InSbSeTe2, freestanding sheet; r²SCAN; electron affinity (EA) 4.89 eV
MnNbO4 (No. 65), pressure: 15 GPa; GGA-PBEsol; a 6.350 Å; lattice constant b 6.445 Å; c-axis length 2.883 Å; density ρ 5.962 g/cm³; avg. NN distance rNN 1.890 Å; mean bond length between the Mn site and its 6 nearest neighbours 1.879 Å [measured: MnNbO4 (rutile, P42/mnm) at ambient pressure: density 5.02 g/cm³ (293 K, pycnometry)]
Cd2HgS2Se (P3m1); GGA-PBE; B0 49 GPa
SnSi5Ge6 (P3m1), +1.5% biaxial strain in the (0001) plane; SevenNet-l3i5 (machine-learned potential); cell volume per atom 23.7 Å³/atom
Ta3SiC4 (P-43m), +3% uniaxial strain along [001]; MS2; theoretical band gap 0.00 eV
PbAl2HfO6 (No. 121); BLYP (remark: doubtful: it includes the strain energy of another functional's geometry); formation energy -2.61 eV/atom
MnPd (No. 166); GGA-PBEsol (remark: not the ground state); net spin moment 2.10 μB per atom
w-BN (P63mc), +3% uniaxial strain along [11-20]; r2SCAN+D4; lowest q = 0 optical phonon frequency ν_opt (minus sign if imaginary) 484.2 cm⁻¹; ⟨ε∞⟩ 4.480 [measured: unstrained BN (cubic): electronic permittivity 4.5 (polycrystal, 298 K, hot-pressed compact of crystallites, infrared reflectivity oscillator analysis)]